Simulation summary

Task: estimate the r²SCAN result for the (323) twin boundary in β-Sn (remark: not checked against measurements).
Answer: bulk cleavage energy on the grain boundary planes 1.01 J/m²